formula	space group	theory	remark	maximum zone-center phonon frequency (no LO-TO splitting) [cm-1]
NbRuSi	P6̄m2	rev-vdW-DF2	without LO-TO splitting	360